Simulation summary

Calculations on Nb₂Mn₃Ir (P6₃/mmc, #194) with DFT-r2SCAN yield a flat-surface absorptance averaged over the solar spectrum of 39 %, a daylight transmittance at a film thickness of 10 nm of 15 %, a plasmonic quality factor −ε1/ε2 at 633 nm of 0.00, a reflectivity at 633 nm of 59 %, a ⟨ε2^inter⟩ (λ = 800–2500 nm) of 54.4 and a spectrally averaged (700–1350 nm) volume-normalised absorption of a small nanosphere in water of 3.23 μm² per μm³.

With r²SCAN+rVV10, we obtain for Ga₄BiSb₃ (P-43m, #215) (wavelength: 270, thickness: 10) a flat-surface absorptance averaged over the solar spectrum of 56 %, a daylight transmittance at a film thickness of 10 nm of 29 %, a width of the photon-energy range with indefinite permittivity of 0.00 eV and a 270 nm reflectivity contrast between light polarizations of 0 points.

With DFT-r2SCAN, we obtain for hexagonal Co2Ge (P63/mmc) a flat-surface absorptance averaged over the solar spectrum of 44 %, a daylight transmittance at a film thickness of 10 nm of 27.4 %, a plasmonic quality factor −ε1/ε2 at 555 nm of 0.00 and a reflectivity at 555 nm of 50 %.

Calculations on MgRh₆P₄ (P-6m2, #187) with DFT-r2SCAN yield a flat-surface absorptance averaged over the solar spectrum of 49 %, a daylight transmittance at a film thickness of 10 nm of 26 %, a plasmonic quality factor −ε1/ε2 at 633 nm of 0.00, a reflectivity at 633 nm of 49 %, a 633 nm reflectivity contrast between light polarizations of 3 points and a ⟨ε2^inter⟩ (λ = 800–2500 nm) of 28.3.

With DFT-r2SCAN, we obtain for HfTiSb (Pnma) a flat-surface absorptance averaged over the solar spectrum of 47 %, a daylight transmittance at a film thickness of 10 nm of 28 %, a plasmonic quality factor −ε1/ε2 at 633 nm of 0.00, a reflectivity at 633 nm of 50 % and an a* − b* of 0.2.

Calculations on U₂Ga₃Al (P-6m2, #187) with DFT-r2SCAN yield a flat-surface absorptance averaged over the solar spectrum of 47 %, a daylight transmittance at a film thickness of 10 nm of 22.7 %, a plasmonic quality factor −ε1/ε2 at 555 nm of 0.00 and a reflectivity at 555 nm of 53 %.

Calculations on SmZrSn (P4/nmm) with DFT-r2SCAN yield a flat-surface absorptance averaged over the solar spectrum of 51 %, a daylight transmittance at a film thickness of 200 nm of 0.00 %, a plasmonic quality factor −ε1/ε2 at 555 nm of 0.00 and a reflectivity at 555 nm of 50 %.

Calculations on Ca₅Ge₃ (I4/mcm, #140) (wavelength: 225, thickness: 10) with DFT-r2SCAN yield a flat-surface absorptance averaged over the solar spectrum of 57 %, a daylight transmittance at a film thickness of 10 nm of 22 %, a width of the photon-energy range with indefinite permittivity of 0.00 eV and a 225 nm reflectivity contrast between light polarizations of 1 points.

Calculations on hexagonal Sb₂Te (wavelength: 633, thickness: 10) with r²SCAN+rVV10 yield a flat-surface absorptance averaged over the solar spectrum of 31 %, a daylight transmittance at a film thickness of 10 nm of 9 %, a width of the photon-energy range with indefinite permittivity of 0.00 eV, a 633 nm reflectivity contrast between light polarizations of 1 points, a spectrally averaged (400–700 nm) volume-normalised absorption of a small nanosphere in water of 7.2 μm² per μm³ and a spectrally averaged (700–1350 nm) volume-normalised absorption of a small nanosphere in water of 1.9 μm² per μm³.

Calculations on MoCoB (Pnma, #62) with DFT-r2SCAN yield a flat-surface absorptance averaged over the solar spectrum of 38 %, a daylight transmittance at a film thickness of 200 nm of 0.00 %, a plasmonic quality factor −ε1/ε2 at 555 nm of 0.05, a reflectivity at 555 nm of 60 % and a 555 nm reflectivity contrast between light polarizations of 4 points.

With DFT-r2SCAN, we obtain for CoNiSi (Pnma, #62) a flat-surface absorptance averaged over the solar spectrum of 43 %, a daylight transmittance at a film thickness of 10 nm of 25 %, a plasmonic quality factor −ε1/ε2 at 633 nm of 0.00, a reflectivity at 633 nm of 53 % and an a* − b* of -5.2.

With DFT-r2SCAN, we obtain for δ-TaN (Fm-3m) a flat-surface absorptance averaged over the solar spectrum of 7 %, a daylight transmittance at a film thickness of 200 nm of 0.00 %, a plasmonic quality factor −ε1/ε2 at 555 nm of 3.75, a reflectivity at 555 nm of 90 % and a 555 nm reflectivity contrast between light polarizations of 0 points.

Calculations on Fe₅Si₂B (I4/mcm, #140) with DFT-r2SCAN yield a flat-surface absorptance averaged over the solar spectrum of 44 %, a daylight transmittance at a film thickness of 200 nm of 0.00 %, a plasmonic quality factor −ε1/ε2 at 555 nm of 0.00 and a reflectivity at 555 nm of 53 %.

With DFT-r2SCAN, we obtain for Co₄Al₃Ge (Pmmm, #47) a flat-surface absorptance averaged over the solar spectrum of 49 %, a daylight transmittance at a film thickness of 10 nm of 30 %, a plasmonic quality factor −ε1/ε2 at 532 nm of 0.00 and a reflectivity at 532 nm of 44 %.

With DFT-r2SCAN, we obtain for G-phase Mn₆Ni₁₆Si₇ a flat-surface absorptance averaged over the solar spectrum of 41 %, a daylight transmittance at a film thickness of 10 nm of 23 %, a plasmonic quality factor −ε1/ε2 at 633 nm of 0.08, a reflectivity at 633 nm of 57 %, a ⟨ε2^inter⟩ (λ = 800–2500 nm) of 40.4 and a spectrally averaged (700–1350 nm) volume-normalised absorption of a small nanosphere in water of 4.9 μm² per μm³.

With DFT-r2SCAN, we obtain for Ho₃Fe₄Ge₄ (Immm, #71) a flat-surface absorptance averaged over the solar spectrum of 49 %, a daylight transmittance at a film thickness of 200 nm of 0.00 %, a plasmonic quality factor −ε1/ε2 at 555 nm of 0.00 and a reflectivity at 555 nm of 50 %.

With DFT-r2SCAN, we obtain for Fe5Al6 (Immm) a flat-surface absorptance averaged over the solar spectrum of 45 %, a daylight transmittance at a film thickness of 10 nm of 27 %, a plasmonic quality factor −ε1/ε2 at 250 nm of 0.00 and a reflectivity at 250 nm of 44 %.

With r²SCAN+rVV10, we obtain for Cu2TiTe3 (C2/m) (wavelength: 850, thickness: 10) a flat-surface absorptance averaged over the solar spectrum of 58 %, a daylight transmittance at a film thickness of 10 nm of 31 %, a width of the photon-energy range with indefinite permittivity of 0.00 eV and a 850 nm reflectivity contrast between light polarizations of 5 points.

With r²SCAN+rVV10, we obtain for Ti₅Te₄ (I4/m, #87) a flat-surface absorptance averaged over the solar spectrum of 54 %, a plasmonic quality factor −ε1/ε2 at 800 nm of 0.00 and a reflectivity at 800 nm of 51 %.